Calculated properties

1. inverse spinel Fe2NiO4 in No. 74, transition: Curie: r2SCAN+U fit to orders, Monte Carlo Curie temperature by the fit to orders 720 K; vs expt.: Fe2NiO4 (spinel, Fd-3m): Curie temperature 590 °C
2. VMn2F6 in No. 162, transition: Curie: r2SCAN fit to orders, Monte Carlo Curie temperature by the fit to orders 48 K
3. Fe8Co3ZnO16 in No. 115, transition: Curie: r2SCAN+U fit to orders, Monte Carlo Curie temperature by the fit to orders 240 K
4. Fe3O4 in No. 141, transition: Curie: r2SCAN+U fit to orders, Monte Carlo Curie temperature by the fit to orders 314 K; vs expt.: Fe3O4 (magnetite): Curie temperature 858 K (endothermic peak under nitrogen, DTA)
5. NaMnCrO4 in Imma, transition: Curie: r2SCAN+U fit to orders, Monte Carlo Curie temperature by the fit to orders 99 K
6. GdFeO3-type MnBiO3, transition: Curie: r2SCAN+U fit to orders, Monte Carlo Curie temperature by the fit to orders 183 K; vs expt.: MnBiO3 (perovskite): Curie temperature -170 °C (prepared at 40 kbar and 700 C)
7. CrCoCsCl6 in No. 216, transition: Curie: r2SCAN+U fit to orders, Monte Carlo Curie temperature by the fit to orders 159 K
8. CrPdRbF6 in No. 216: r2SCAN+U fit to orders, Monte Carlo Curie temperature by the fit to orders 153 K
9. Fe2MnBa3O9 in No. 186, transition: Curie: r2SCAN fit to orders, Monte Carlo Curie temperature by the fit to orders 132 K
10. Cr3Tl2RbSe6 in No. 12: r2SCAN fit to orders, Monte Carlo Curie temperature by the fit to orders 135 K
11. MnNiF6 in No. 148, transition: Curie: r2SCAN fit to orders, Monte Carlo Curie temperature by the fit to orders 27 K; vs expt.: Curie temperature 39 K (ordered VF3 type)
12. Mn3Na2S4 in No. 121, transition: Curie: r2SCAN fit to orders, Monte Carlo Curie temperature by the fit to orders 325 K